DFT results

Calculations on Zr2Ni4ZnAl (P-3m1) with HSE06 hybrid DFT yield a D(E) averaged from about 0.2 eV below to about 0.2 eV above EF of 0.555 states/eV per atom.

With HISS, we obtain for Sc₂RuCo (P4/mmm) a D(E) averaged from about 0.2 eV below to about 0.2 eV above EF of 0.307 states/eV per atom.

With HSE06 hybrid DFT, we obtain for Zr₅Te₄ (I4/m) a D(E) averaged from about 0.2 eV below to about 0.2 eV above EF of 0.512 states/eV per atom.

With rev-vdW-DF2, we obtain for HfTi₂Te₆ (P3̄1m) a D(E) averaged from about 0.2 eV below to about 0.2 eV above EF of 0.463 states/eV per atom.

With r2SCAN+SOC, we obtain for the IrGaGe₂(110) surface (Cmcm) (film thickness 7.1 Å) a D(E) averaged from about 0.2 eV below to about 0.2 eV above EF of 0.352 states/eV per atom.

Calculations on Heusler TiPd₂Al with optB86b-vdW yield a D(E) averaged from about 0.2 eV below to about 0.2 eV above EF of 0.858 states/eV per atom and a ⟨vF⟩ of 3.007 10⁵ m/s.

Calculations on the (110) surface of TaAl (I41/amd) (11.1 Å film) with r2SCAN meta-GGA yield a D(E) averaged from about 0.2 eV below to about 0.2 eV above EF of 0.645 states/eV per atom.

Calculations on a freestanding sheet of PtV₂S₆ (C2/m) (2-layer) with r2SCAN meta-GGA yield a D(E) averaged from about 0.2 eV below to about 0.2 eV above EF of 0.178 states/eV per atom.

Calculations on the IrCo₂(112̄0) surface (P6̄m2) (film thickness 7.8 Å) with r2SCAN meta-GGA (remark: not the ground state) yield a D(E) averaged from about 0.2 eV below to about 0.2 eV above EF of 0.837 states/eV per atom, a spin polarisation in the vicinity of the Fermi level of -49.68 % and a highest spin magnetic moment among all atomic sites of 2.256 μ_B.

With vdW-DF-cx, we obtain for the Ca₂LaIr(100) surface (Pnma) (film thickness 3.8 Å) a D(E) averaged from about 0.2 eV below to about 0.2 eV above EF of 0.682 states/eV per atom.

With GGA-PBEsol, we obtain for the MoCrC(112̄0) surface (P3m1) (film thickness 4.4 Å) a D(E) averaged from about 0.2 eV below to about 0.2 eV above EF of 1.172 states/eV per atom.

Calculations on the (101) surface of Hf4IrAs (P4/mcc) (6.3 Å film) with GGA-PBEsol yield a D(E) averaged from about 0.2 eV below to about 0.2 eV above EF of 0.941 states/eV per atom.

With GGA-PBEsol, we obtain for the BaSr₂Ca₄(112̄0) surface (P3m1) (film thickness 4.0 Å) (remark: doubtful) a D(E) averaged from about 0.2 eV below to about 0.2 eV above EF of 1.614 states/eV per atom.

With r2SCAN+SOC, we obtain for the (100) surface of LaPdZnGa2 (I-4m2) (8.7 Å film) a D(E) averaged from about 0.2 eV below to about 0.2 eV above EF of 0.503 states/eV per atom.

Calculations on the LaPdGeP(100) surface (P4/nmm) (film thickness 10.4 Å) with r2SCAN+SOC yield a D(E) averaged from about 0.2 eV below to about 0.2 eV above EF of 0.567 states/eV per atom.

With vdW-DF3-opt2, we obtain for the (100) surface of SrRhNiGa2 (I-4m2) (8.2 Å film) a D(E) averaged from about 0.2 eV below to about 0.2 eV above EF of 0.570 states/eV per atom.

Calculations on a (100) film of Fe2Pt2Ni5 (about 12 Å thick (on the ordered crystal's own axes)) with HSE06 hybrid DFT yield a D(E) averaged from about 0.2 eV below to about 0.2 eV above EF of 0.360 states/eV per atom, a spin polarisation in the vicinity of the Fermi level of -34.67 % and a highest spin magnetic moment among all atomic sites of 3.322 μ_B.

Calculations on CoAl₅ (P3̄m1) with GGA-PBEsol yield a D(E) averaged from about 0.2 eV below to about 0.2 eV above EF of 0.456 states/eV per atom, a spin polarisation in the vicinity of the Fermi level of -16.40 % and a highest spin magnetic moment among all atomic sites of 0.578 μ_B.

Calculations on the (110) surface of V3Mo2Ru (P4/mmm) (4.3 Å film) with r2SCAN+SOC (remark: doubtful) yield a D(E) averaged from about 0.2 eV below to about 0.2 eV above EF of 1.229 states/eV per atom.

With BLYP, we obtain for Pt₂Zn₄AlSi (P6̄m2) a D(E) averaged from about 0.2 eV below to about 0.2 eV above EF of 0.156 states/eV per atom.

With BEEF-vdW, we obtain for Zr₆ZnSb₂ (P6̄2m) a D(E) averaged from about 0.2 eV below to about 0.2 eV above EF of 0.644 states/eV per atom.

Calculations on the Mg₃Y₃AuCu₂(101̄0) surface (P6̄2m) (film thickness 12.8 Å) with GGA-PBEsol yield a D(E) averaged from about 0.2 eV below to about 0.2 eV above EF of 0.895 states/eV per atom.

With HSE06 hybrid DFT, we obtain for the MnFeSi₂(100) surface (P2₁) (film thickness 4.4 Å) a D(E) averaged from about 0.2 eV below to about 0.2 eV above EF of 0.260 states/eV per atom, a spin polarisation in the vicinity of the Fermi level of -2.59 % and a highest spin magnetic moment among all atomic sites of 3.553 μ_B.

Calculations on a (110) film of Ta8Rh (about 14 Å thick, with V for the outermost Ta) with GGA-PBEsol yield a D(E) averaged from about 0.2 eV below to about 0.2 eV above EF of 1.217 states/eV per atom, a spin polarisation in the vicinity of the Fermi level of 13.46 % and a highest spin magnetic moment among all atomic sites of 1.397 μ_B.

Calculations on the Ca₆ZnAl(100) surface (I4/mmm) (film thickness 7.9 Å) with HSE06 hybrid DFT (remark: doubtful) yield a D(E) averaged from about 0.2 eV below to about 0.2 eV above EF of 0.780 states/eV per atom.

Calculations on Pt₂NiGe₄ (R3̄m) with r2SCAN meta-GGA yield a D(E) averaged from about 0.2 eV below to about 0.2 eV above EF of 0.349 states/eV per atom.

With r2SCAN meta-GGA, we obtain for a film with its surfaces parallel to the (110) planes of Ta₃MnRu₂ (thickness ≈ 9 Å) (remark: doubtful) a D(E) averaged from about 0.2 eV below to about 0.2 eV above EF of 0.736 states/eV per atom.

Calculations on a film with its surfaces parallel to the (001) planes of CoNi₂ (~10 Å thick, outermost Ni replaced by Si) with HSE06 hybrid DFT yield a D(E) averaged from about 0.2 eV below to about 0.2 eV above EF of 0.292 states/eV per atom, a spin polarisation in the vicinity of the Fermi level of -7.32 % and a highest spin magnetic moment among all atomic sites of 2.200 μ_B.

With r2SCAN meta-GGA, we obtain for the SrCaPtAl(112̄0) surface (R3m) (film thickness 8.6 Å) (remark: doubtful) a D(E) averaged from about 0.2 eV below to about 0.2 eV above EF of 0.740 states/eV per atom.

Calculations on the ScHfGe₄(110) surface (Amm2) (film thickness 8.0 Å) with vdW-DF3-opt2 yield a D(E) averaged from about 0.2 eV below to about 0.2 eV above EF of 0.485 states/eV per atom.

Calculations on the (100) surface of Co5NiAl6 (P2/m) (18.0 Å film) with SG4 yield a D(E) averaged from about 0.2 eV below to about 0.2 eV above EF of 0.549 states/eV per atom.

With r2SCAN meta-GGA, we obtain for the Ti₃TaIn₂(101̄0) surface (P3̄m1) (film thickness 12.1 Å) a D(E) averaged from about 0.2 eV below to about 0.2 eV above EF of 0.949 states/eV per atom.